Simulation summary

Compound & Case & Functional & Remark & Result \\
\hline
a-TiO2 (4.1 OH/nm²) & reaction Ru(tmm)(CO)3 → Ru(tmm)(CO)2* + CO (Ru(tmm)(CO)3 = tricarbonyl(trimethylenemethane)ruthenium) at a full inhibitor layer of trimethoxy(propyl)silane (bound by Si(nPr)(OMe)3 + H* → SiC5H13O2* + CH4O; 2.0 per nm²), cell footprint 1.46 nm² & ωB97M-V//r2SCAN+rVV10 & not checked against measurements; one patch of a glass that a learned potential made & reaction energy (from the separated reactants to the separated products) 0.81 eV \\
glassy Si4O5N2 & reaction Si-O + H2O → Si-OH + H-O of one molecule with one Si-O bond, at one Si–O–Si linkage of 94°, 1.64 Å breaking bond selected for a low-energy saddle point, target Si bonded to 3 O and 1 N, leaving O to 2 Si & r2SCAN+rVV10 & this method missed its lab check on reaction energies; a learned potential made the glass & reaction energy (from the free gas and the empty glass, negative if favourable) -0.86 eV \\